Simulation summary

interface of InP with Hg0.5Mg0.5S0.875Se0.125, pseudomorphic on InP(110)
functional: HSE06 with spin–orbit coupling
hole barrier from the first layer into the second: 0.671 eV
calculated first layer's gap: 1.384 eV
calculated second layer's gap: 1.852 eV

ReSi on top of Si (111)
functional: r2SCAN
interface energy: 0.81 J/m²

RhTe on top of c-BN (110)
functional: r2SCAN with HSE06 band edges
remark: this method failed its lab check
electron barrier: 2.74 eV
hole barrier: 3.04 eV

zinc blende-type SiC (110)–Rh (111) interface
functional: r2SCAN+rVV10
remark: this method failed its lab check
work of separation: 3.91 J/m²
work of adhesion (at most twice the metal's surface energy): 3.91 J/m²
contact angle: 62 degrees

BiRe on amorphous HfO2
functional: r2SCAN with HSE06 band edges
remark: a learned potential made the glass; doubtful
hole barrier: 3.556 eV

hexagonal AlTi4N3 (0001) grown on monoclinic LaNbO4 (22-1)
functional: r2SCAN+rVV10
shortest distance across: 1.98 Å
interface dipole: 1.31 eV

interface of InP with InAlP (In fraction 0.6875), pseudomorphic on InP(110)
functional: HSE06 with spin–orbit coupling
electron barrier from the first layer into the second: 0.275 eV
hole barrier from the first layer into the second: 0.052 eV
calculated first layer's gap: 1.384 eV
calculated second layer's gap: 1.712 eV

Mg3Ru on top of SiO2
functional: r2SCAN with HSE06 band edges
remark: a learned potential made the glass; doubtful
hole barrier: 5.933 eV

1L-In2Se3-tet/1L-PtTeS
functional: r2SCAN+rVV10
remark: unreliable, as it has next to no gap
binding energy: 14.16 meV/Å²
spacing: 3.312 Å
interface dipole: -0.262 eV

GaN with a Ge0.8Hf0.2O2 overlayer
functional: r2SCAN with hybrid band edges
remark: a learned potential made the glass; this method failed a lab check: barrier for electrons
electron barrier: 1.629 eV

S in place of As at the interface of Pd(001) on GaAs(001), 1.56×10¹⁴ per cm²
functional: HSE06
remark: the reference site may not be converged; an idealized interface; the same calculation in r2SCAN failed its lab check on Si and Ge
segregation energy (from the interior of GaAs): -1.21 eV

1L-ZrSeS/1L-HfSSe
functional: r2SCAN+rVV10 with HSE06 band edges
electron barrier from the lower sheet into the upper: -0.070 eV

interface of Al0.6875Ga0.3125As0.6875P0.3125 with AlAsP (P fraction 0.4375), pseudomorphic on GaAs0.375P0.625(001)
functional: HSE06 with spin–orbit coupling
electron barrier from the first layer into the second: -0.180 eV
hole barrier from the first layer into the second: 0.267 eV
calculated first layer's gap: 1.855 eV
calculated second layer's gap: 1.942 eV

crystalline Ru on amorphous HfSiO4 with 2 O/nm² between them
functional: r2SCAN
remark: a learned potential made the glass
work function of the parted electrode: 5.261 eV
unrelaxed work of separation: 0.989 J/m²

CoSi2 on Si(110), with segregated O
functional: r2SCAN
interface energy: -0.03 J/m²

single-layer MoSe2 contacted by Ga (010)
functional: r2SCAN+rVV10 with HSE06 band edges
remark: this method failed a lab check: a barrier's change between two contacts, against spectra
electron barrier: 0.674 eV
hole barrier: 1.131 eV